{"compound": "isolated neutral Cl–Lu atom pair", "system": "lowest electronic state found, positive if the Lu end is positive", "method": "scalar-relativistic r2SCAN", "permanent dipole moment (PDM) at R = 1.3 Å [D]": -0.03, "permanent dipole moment (PDM) at R = 1.4 Å [D]": 0.55, "permanent dipole moment (PDM) at R = 1.5 Å [D]": 0.77, "permanent dipole moment (PDM) at R = 1.6 Å [D]": 0.79, "permanent dipole moment (PDM) at R = 1.8 Å [D]": 0.74, "permanent dipole moment (PDM) at R = 2 Å [D]": 1.01}
{"compound": "gaseous In(OAc)3", "method": "PBE0-D3(BJ)", "electric dipole moment [D]": 0.15, "E(HOMO) [eV]": -8.39, "computed frontier orbital energy gap [eV]": 7.66, "ZPE correction to the electronic energy [kJ mol⁻¹]": 405.4, "entropy at 298 K and standard pressure [J/(mol K)]": 553, "strongest IR band position (harmonic) [cm⁻¹]": 1519}
{"compound": "gaseous ZrF4(OH2)", "method": "PBE0-D3(BJ)", "electric dipole moment [D]": 4.56, "E(HOMO) [eV]": -11.03, "computed frontier orbital energy gap [eV]": 9.98, "ZPE correction to the electronic energy [kJ mol⁻¹]": 86.8, "entropy at 298 K and standard pressure [J/(mol K)]": 394, "strongest IR band position (harmonic) [cm⁻¹]": 665}
{"compound": "an isolated pair of neutral Ti and V atoms", "system": "lowest electronic state found, positive if the V end is positive", "method": "scalar-relativistic r2SCAN", "permanent dipole moment (PDM) at R = 0.2 Å [D]": 0.41, "permanent dipole moment (PDM) at R = 0.25 Å [D]": 0.41, "permanent dipole moment (PDM) at R = 0.3 Å [D]": -0.68, "permanent dipole moment (PDM) at R = 0.35 Å [D]": -0.74, "permanent dipole moment (PDM) at R = 0.4 Å [D]": -0.77, "permanent dipole moment (PDM) at R = 0.45 Å [D]": -0.80}
{"compound": "an isolated pair of neutral Sb and Ba atoms", "system": "lowest electronic state found, positive if the Ba end is positive", "method": "scalar-relativistic r2SCAN", "permanent dipole moment (PDM) at R = 2.4 Å [D]": 7.45, "permanent dipole moment (PDM) at R = 2.6 Å [D]": 9.04}
{"compound": "gaseous SbH2(NEtMe)", "method": "PBE0-D3(BJ)", "electric dipole moment [D]": 0.68, "E(HOMO) [eV]": -6.23, "computed frontier orbital energy gap [eV]": 5.62, "ZPE correction to the electronic energy [kJ mol⁻¹]": 324.9, "entropy at 298 K and standard pressure [J/(mol K)]": 373, "strongest IR band position (harmonic) [cm⁻¹]": 1872}
{"compound": "gaseous Al(C2H5)2(CH3O)", "method": "ωB97X-D3(BJ)", "electric dipole moment [D]": 1.10}
{"compound": "gaseous WO2", "method": "PBE0-D3(BJ)", "μ [D]": 3.60, "HOMO energy (E_HOMO) [eV]": -6.95, "computed HOMO-LUMO gap (E_LUMO − E_HOMO) [eV]": 3.68, "zero-point correction [kJ mol⁻¹]": 14.7, "entropy S°(T) at T = 298 K [J/(mol K)]": 273}
{"compound": "gaseous Ru(CO)(PF3)", "system": "name: carbonyl(trifluorophosphine)ruthenium", "method": "ωB97M-V without VV10//ωB97X-D3(BJ)", "remark": "a ground state's spin is unsure", "electric dipole moment [D]": 4.48}
{"compound": "gaseous AsHMe", "system": "name: hydrido(methyl)arsenic", "method": "ωB97M-V without VV10//ωB97X-D3(BJ)", "electric dipole moment [D]": 0.91}
{"compound": "an isolated pair of neutral Ne and Hg atoms", "system": "lowest electronic state found, positive if the Hg end is positive", "method": "scalar-relativistic r2SCAN", "permanent dipole moment (PDM) at R = 2 Å [D]": -1.88, "permanent dipole moment (PDM) at R = 2.2 Å [D]": -1.29, "permanent dipole moment (PDM) at R = 2.4 Å [D]": -0.86, "permanent dipole moment (PDM) at R = 2.6 Å [D]": -0.56, "permanent dipole moment (PDM) at R = 2.8 Å [D]": -0.35, "permanent dipole moment (PDM) at R = 3 Å [D]": -0.21}
{"compound": "gaseous WCl2(OiPr)4", "method": "PBE0-D3(BJ)", "electric dipole moment [D]": 3.28, "E(HOMO) [eV]": -7.54, "computed frontier orbital energy gap [eV]": 5.07, "ZPE correction to the electronic energy [kJ mol⁻¹]": 1042.8, "entropy at 298 K and standard pressure [J/(mol K)]": 750, "strongest IR band position (harmonic) [cm⁻¹]": 1023}
{"compound": "gaseous Ti(C6H8N)(NMe2)2Cl (C6H8N has SMILES Cc1ccc(C)[n-]1)", "system": "from the crystal with space group P21/c, 4 formula units per primitive cell", "method": "rev-vdW-DF2", "electric dipole moment [D]": 4.13, "average titanium–chlorine bond length [Å]": 2.294, "average titanium–nitrogen bond length [Å]": 2.032, "average titanium–carbon bond length [Å]": 2.409}
{"compound": "gaseous CoOCl", "system": "name: chlorooxocobalt", "method": "ωB97M-V without VV10//ωB97X-D3(BJ)", "electric dipole moment [D]": 0.12}
{"compound": "isolated neutral Ar–Ca atom pair", "system": "lowest electronic state found, positive if the Ca end is positive", "method": "scalar-relativistic r2SCAN", "permanent dipole moment (PDM) at R = 0.5 Å [D]": 1.27, "permanent dipole moment (PDM) at R = 0.6 Å [D]": 0.98, "permanent dipole moment (PDM) at R = 0.7 Å [D]": 0.62, "permanent dipole moment (PDM) at R = 0.8 Å [D]": 0.63, "permanent dipole moment (PDM) at R = 0.9 Å [D]": 0.62, "permanent dipole moment (PDM) at R = 1 Å [D]": 0.57}
{"compound": "gaseous MoO2(C2H5)I", "method": "ωB97X-D3(BJ)", "electric dipole moment [D]": 2.95}